First-principles data

| Formula | Case | Theory | Intrinsic atomic orbital charge on the central Si [e] | Intrinsic atomic orbital charge on the leaving Ge [e] | Si-F Wiberg bond order (new bond) |
|---|---|---|---|---|---|
| the second intermediate in the aqueous cleavage of the Si-Ge bond of Si(GeH3)2(OH)-GeH3 (a cluster model of SiGe) by HF | 3 further explicit waters, etchant at 1 mol/L, associative path; at this point: with the bond broken and a new group on the center | ωB97M-V/SMD//B3LYP-D4 | 1.17 | -0.33 | 0.60 |